First-principles data

PET-OMat-S (machine-learned potential) gives alpha-quartz GeO2 (P3_221) (+2% biaxial strain in the (10-10) plane) an energy relative to the unstrained cell of 3.198 meV/atom and a mean in-plane stress, positive in tension of 1.740 GPa.
GGA-PBE predicts that Mn2GaAl2Ge (P4mm) has a net magnetic moment of 0.64 μB per atom.